DFT results

r2SCAN gives Rh₄As₂P₃Te₃ (P1) a net spin moment of 0.00 Bohr magnetons per atom.
r2SCAN predicts that PrNi₂Si₂ (I4/mmm) (remark: 4f moments left out) has a net spin moment of 0.00 Bohr magnetons per atom.
r2SCAN gives PaOsSi₃ (I4mm) a net spin moment of 0.00 Bohr magnetons per atom.
r²SCAN+rVV10 predicts that AuAlI₄ (I4̄) has a net spin moment of 0.00 Bohr magnetons per atom.
r2SCAN gives AcInSi (Imma) a net spin moment of 0.00 Bohr magnetons per atom.
HSE06+D3 predicts that TaS₂Br₂ (P1̄) has a net spin moment of 0.00 Bohr magnetons per atom.
r2SCAN gives Co4SiP (Pmn21) (remark: the magnetic order is undecided) a net spin moment of 0.50 Bohr magnetons per atom.
r2SCAN predicts that Ti3GaC2 (P63/mmc) has a net spin moment of 0.00 Bohr magnetons per atom.
r²SCAN+rVV10 gives Ba₂SrBr₆ (Immm) a net spin moment of 0.00 Bohr magnetons per atom.
r²SCAN+rVV10 gives SnB2O3F2 (P31m) a net spin moment of 0.00 Bohr magnetons per atom.
r²SCAN+rVV10 predicts that As₂TeS₂ (P2₁/c) has a net spin moment of 0.00 Bohr magnetons per atom.
r²SCAN+rVV10 gives AuSn₂ (P6₃mc) a net spin moment of 0.00 Bohr magnetons per atom.
r2SCAN gives Na₃SbO₄ (P2/c) a net spin moment of 0.00 Bohr magnetons per atom.
r2SCAN predicts that TlCaI₃ (C2/m) has a net spin moment of 0.00 Bohr magnetons per atom.
r2SCAN gives Ra₃ZrO₅ (P4/mmm) a net spin moment of 0.00 Bohr magnetons per atom.
r²SCAN+rVV10 gives delta-MoN (P6₃mc) a net spin moment of 0.00 Bohr magnetons per atom.